Calculated properties

| crystal | symmetry | theory | intrinsic resistivity at 300 K [μΩ-cm] |
|---|---|---|---|
| tetragonal ZnHf2 | I4/mmm, no. 139 | PBEsol with spin–orbit coupling | 33.0 |